DFT results

crystal & symmetry & case & theory & remark & result \\
\hline
AgCd₂GaS₄ & I4̄2m, tetragonal & - & r2SCAN & - & incompressibility 64 GPa \\
BeCd₄Se₅ & I4̄, tetragonal & neutral v_Cd defect, cadmium chemical potential at its upper limit & r2SCAN+rVV10 & - & formation energy 3.56 eV \\
Ba₂GeSe₂Te₂(011) slab & P2₁/m, monoclinic & - & r2SCAN & on (011), nearest to Te & kinetic barrier to dissociative adsorption of CH₄ gas with the r2SCAN meta-GGA 3.212 eV; r²SCAN barrier height ΔE‡ for dissociating adsorbed CH₄ 3.39 eV; transition-state (TS) energy for CH₄ splitting at the r2SCAN level 3.21 eV \\
Cd₂SSe & P4̄m2, tetragonal & - & r2SCAN & - & crystallographic density Dx 5.16 g cm⁻³; E_compound − E_competing phases 7 meV per atom; cohesive energy 2.68 eV per atom \\